crystal	space group	theory	a [Å]	lattice parameter b [Å]	c-axis length [Å]	mass density [g/cm3]	mean NN distance [Å]	lattice angle β of the conventional cell [°]
BaSbAs	P21/m	DFT-r2SCAN	4.666	4.336	9.954	5.624	2.955	101.6